First-principles data

We ran HSE06 hybrid DFT on ZrSn2O6 (space group P-31m) and found that its theoretical bandgap energy is 5.02 eV.
We ran G0W0 with the Bethe-Salpeter equation (from r2SCAN) on Ba3Mo2O9 (space group R-3c) and found that its theoretical E_g^opt (G0W0+BSE) is 3.50 eV, its G0W0-BSE energy of the first direct exciton is 3.55 eV and its theoretical binding energy of the exciton associated with the optical gap is 1.28 eV.
We ran r2SCAN+rVV10 on the (010) face of Cu3TaTe2Se2 (space group Cmm2, orthorhombic) and found that its semilocal ionization energy is 4.53 eV and its E_vac − E_CBM (semilocal DFT) is 3.26 eV.
We ran r2SCAN meta-GGA on Dion–Jacobson layered perovskite CsBiNb2O7 and found that its shear modulus μ is 40 GPa and its tensile modulus is 98 GPa.
When HgCd3O4 (space group Pmn21, orthorhombic) is calculated with r2SCAN meta-GGA, the ΔH_f is -0.94 eV/atom.
When the (01-12) face of MnCo2Ga4 (space group R-3m, rhombohedral) is calculated with r2SCAN meta-GGA, the workfunction is 4.31 eV.
We ran HSE06+D3 on chalcopyrite cadmium tin phosphide and found that its total magnetic moment per atom is 0.00 μB per atom.
When the (10-10) face of Pt3Bi4Te2 (space group P31m, trigonal) is calculated with RPA, on RPBE's structures, the RPA adsorption energy of CO is -0.81 eV.
We ran r2SCAN+U on Ni8GaSn8O3(BO3)15 (space group R3, rhombohedral) and found that its ΔH_f is -2.17 eV/atom.
When TiVGaC (space group P-3m1, trigonal) is calculated with r2SCAN meta-GGA, the theoretical density is 5.91 g/cm³, the decomposition energy (negative if stable) is 9 meV atom⁻¹, the cohesion energy is 5.65 eV/atom and the electronic density of states at the Fermi level N(E_F) is 0.34 per eV per atom.
We ran r2SCAN meta-GGA on the (110) surface of La2CuO4 (space group Cmce) and found that its surface energy per unit area is 0.99 J/m².
When SrPr7Ni8Bi8 (space group F-43m, cubic) is calculated with HSE06 hybrid DFT (remark: 4f levels left out), the theoretical bandgap energy is 0.00 eV.
We ran r2SCAN+rVV10 on Sr2(CN2)Cl2 (space group C2/m, monoclinic) and found that its theoretical bandgap energy is 4.71 eV.
When the (001) face of Cu2HgGeTe2Se2 (space group C2, monoclinic) is calculated with r2SCAN+rVV10, the surface energy per unit area is 0.49 J/m².
We ran r2SCAN+rVV10 on ZrSnSe4 (space group Imm2, orthorhombic) and found that its theoretical minimum direct energy gap is 0.95 eV.
We ran r2SCAN+rVV10 on Sc3Sb2Te (space group Immm, orthorhombic) (remark: 96% if the elements aren't told apart) and found that its largest {hkl} Wulff area fraction is 62 %.